Crystal	Case	Functional	Remark	Potential energy over the perfect crystal's (at the trajectory's highest frame) [eV]
Si2N2O	recoiling Si atom, sinoite structure, axes c < b < a, bonded to 3 N and 1 O, 200-atom cell at 0 K, kicked about 3° off [001], 12° from pointing at a bonded neighbour, on a line that passes 0.2 Å from the Si atom 4.8 Å ahead, one trajectory after a recoil of 22.6 eV	HSE06 on r2SCAN geometries	not checked against measurements	16.52